Calculated properties

Calculations on hexagonal AlB₃N₄ (No. 187) (external pressure of 2 GPa) with r2SCAN+D3(BJ) yield a change in cell volume of -5.331 %. With PBEsol, we obtain for hexagonal Pd₂RuNiGe₂ (No. 187) (external pressure of 5 GPa) a change in cell volume of -2.324 %. With rev-vdW-DF2, we obtain for SiC (P63/mmc) (at 8 GPa) a change in cell volume of -13.93 %. With PBEsol, we obtain for rhombohedral LiInCl₄ (No. 166) (external pressure of 2 GPa) a change in cell volume of -4.889 %. With PBE, we obtain for tetragonal LiScFe₂O₄ (No. 123) (external pressure of 4 GPa) a change in cell volume of -3.630 %. With PBEsol, we obtain for tetragonal WTiO₄ (No. 119) (external pressure of 5 GPa) (remark: doubtful: the cell may not be fully relaxed) a change in cell volume of -2.723 %. With PBE+D3(BJ), we obtain for MoReS4 (P-3m1) (at 2 GPa) a change in cell volume of -3.234 %. Calculations on rhombohedral Sn₃S₂Se₄ (No. 146) (external pressure of 2 GPa) with PBE+D3(BJ) yield a change in cell volume of -5.312 %. With PBE, we obtain for Ba2ZrSnO6 (P4/mmm) (at 12 GPa) a change in cell volume of -6.869 %. With r2SCAN, we obtain for rhombohedral Si₅Ge₄Sn (No. 160) (external pressure of 4 GPa) a change in cell volume of -4.493 %. Calculations on rhombohedral AuInSTe (No. 160) (external pressure of 3 GPa) with PBE yield a change in cell volume of -7.191 %. With PBEsol, we obtain for trigonal PbGe₇ (No. 156) (external pressure of 3 GPa) a change in cell volume of -4.546 %. Calculations on trigonal ZrNb₃Al₂C₂ (No. 156) (external pressure of 3 GPa) with r2SCAN yield a change in cell volume of -1.694 %. With PBEsol, we obtain for Mn4Co4CN (P4/mmm) (at 1.5 GPa) a change in cell volume of -0.836 %. With PBEsol, we obtain for tetragonal Mo₅B₂Si (No. 140) (external pressure of 10 GPa) a change in cell volume of -3.194 %. Calculations on LiCoOSe (R3m) (at 3 GPa) with PBEsol yield a change in cell volume of -5.235 %. With PBE, we obtain for α-Si₃N₄ (external pressure of 3 GPa) a change in cell volume of -1.325 %. With PBEsol, we obtain for tetragonal Zr₂Ni (No. 140) (external pressure of 6 GPa) a change in cell volume of -4.199 %. Calculations on alpha-AlPO₄ (external pressure of 20 GPa) with PBE yield a change in cell volume of -28.02 %. Calculations on Ti2Sn (P63/mmc) (at 7.5 GPa) with PBEsol yield a change in cell volume of -5.140 %. With LDA, we obtain for trigonal Pb₅Ge₂Si₅ (No. 156) (external pressure of 8 GPa) a change in cell volume of -11.25 %. Calculations on Pb5STe4 (I4/mmm) (at 2 GPa) with PBE yield a change in cell volume of -4.459 %. Calculations on trigonal Cu₂CdSnO₄ (No. 164) (external pressure of 10 GPa) with PBEsol yield a change in cell volume of -8.336 %. With rev-vdW-DF2, we obtain for YGe2SbTe5 (P3m1) (at 4 GPa) a change in cell volume of -7.578 %.